Calculated properties

Calculations on a freestanding sheet of WMoSe2STe with MACE-MPA-0 (machine-learned potential) yield a ΔE_mix vs. isostructural 2D WMoS3Te and 2D WMoSe3Te of 10.17 meV atom⁻¹.